Computed values

Formula & Symmetry & Method & Remark & net magnetic moment μ [Bohr magnetons per atom] \\
\hline
HgMn3STe3 & Amm2 & r2SCAN+rVV10 & not the ground state & 1.87 \\